compound, symmetry, method, frequency of the strongest IR mode [cm⁻¹], intensity of the strongest IR band [km/mol], summed IR intensity ΣI_IR [km/mol], maximum polar LO phonon wavenumber [cm⁻¹]
NdSbO4, P21/c, DFT (r2SCAN), 346, 800, 4963, 777
monoclinic Li2Sn(OH)6·2H2O, P21/c, r2SCAN+rVV10 and r2SCAN, 2959, 5945, 22422, 3545
monoclinic AgGa(SO4)2, C2/m, DFT (r2SCAN), 1011, 2489, 8059, 1294
CrThS3, Pnma, r2SCAN and HSE06, 210, 411, 2368, 372
orthorhombic Eu3GaO6, Cmc21, r2SCAN and HSE06, 337, 886, 7181, 670
monoclinic AgCuF3, C2/c, r2SCAN and HSE06, 474, 214, 974, 562
matlockite (PbClF), P4/nmm, DFT (r2SCAN), 68, 542, 962, 352
orthorhombic RbV(HPO3)2, Cmc21, r2SCAN+U and HSE06, 1056, 1615, 8351, 2556
Co(CH4N2S)2(SCN)2, P-1, r2SCAN+rVV10 and HSE06, 3383, 4201, 17348, 3553
triclinic SrRh2(P2O7)2, P-1, DFT (r2SCAN), 962, 4404, 18856, 1232
BaHgO2, R-3m, DFT (r2SCAN), 604, 1020, 1719, 707
orthorhombic MgTa2N4, Cmcm, DFT (r2SCAN), 212, 4607, 19425, 874